{"formula": "BeH2", "sg": "P3121", "case": "temperature: 300", "xc": "Boltzmann equation in PET-MAD, on a structure that the potential relaxed and DFT didn't", "share of the lattice thermal conductivity that is tunnelling between modes at 300 K by the Boltzmann equation in a learned potential [%]": 7, "share of the heat-carrying phonons' scattering that is by four-phonon collisions at 300 K by the Boltzmann equation in a learned potential [%]": 23, "free path beyond which half of the heat is carried at 300 K by the Boltzmann equation in a learned potential [nm]": 23.2, "lattice thermal conductivity along a at 300 K by the Boltzmann equation in a learned potential [W/(m K)]": 6.70, "lattice thermal conductivity along b at 300 K by the Boltzmann equation in a learned potential [W/(m K)]": 6.70, "lattice thermal conductivity along c at 300 K by the Boltzmann equation in a learned potential [W/(m K)]": 12.42}
{"formula": "NaN3", "sg": "P63/mmc, no. 194", "case": "temperature: 300", "xc": "self-consistent phonons (a learned potential corrected by PBEsol, on DFT's structure as the potential relaxed it when warm)", "lowest static frequency in the superlattice at 300 K by SCPH in a potential corrected to PBEsol [cm⁻¹]": -14, "static frequency of the softest mode that doubles the cell at 300 K by SCPH in a potential corrected to PBEsol [cm⁻¹]": -14, "static frequency of the lowest optical mode at Γ at 300 K by SCPH in a potential corrected to PBEsol [cm⁻¹]": 21, "anharmonicity σ at 300 K by SCPH as relaxed by a learned potential corrected to PBEsol": 0.29, "volume at 300 K by SCPH in a potential corrected to PBEsol [Å³ per atom]": 15.14, "vibrational free energy at 300 K by SCPH in a potential corrected to PBEsol [meV per atom]": 57.8}
{"formula": "(H3O)Ge2HBr2", "sg": "R3m, no. 160", "xc": "DFT-HSE06", "theoretical band gap [eV]": 1.09}
{"formula": "Li2NiUO4", "sg": "Imm2, no. 44", "xc": "r2SCAN+U", "magnetic moment [μB/atom]": 0.00}
{"formula": "Be3ZnPo4", "sg": "I-42m, no. 121", "xc": "DFT-r2SCAN", "remark": "without LO-TO splitting", "highest zone-center phonon [cm-1]": 467}
{"formula": "Li6O2(O2)", "sg": "C2/m, no. 12", "xc": "DFT-r2SCAN", "bulk modulus [GPa]": 81}
{"formula": "BaBi2MgO6", "sg": "R3, no. 146", "xc": "DFT-HSE06", "theoretical least direct gap [eV]": 3.30, "density [g/cm³]": 7.88, "energy above competing phases [meV/atom]": 32}
{"formula": "LaOBr", "sg": "P4/nmm, no. 129", "xc": "r2SCAN+rVV10", "lowest optical vibration at Γ [cm⁻¹]": 96, "highest vibration at Γ, with the longitudinal shift [cm⁻¹]": 530, "least principal static permittivity": 11.11}
{"formula": "Sn2P2S6", "sg": "R-3, no. 148", "xc": "r2SCAN+rVV10", "formation energy [eV/atom]": -0.36}
{"formula": "SrAlCH", "sg": "P3m1, no. 156", "xc": "DFT-r2SCAN", "density [g/cm³]": 3.78, "energy above competing phases [meV/atom]": 179, "cohesive energy [eV/atom]": 4.04}
{"formula": "Th2PaGe2", "sg": "P4/mbm, no. 127", "xc": "DFT-r2SCAN", "magnetic moment [μB/atom]": 0.00}
{"formula": "SrHgSi", "sg": "P63/mmc, no. 194", "xc": "r2SCAN, from the Fermi surface", "mean plasma frequency [eV]": 1.79}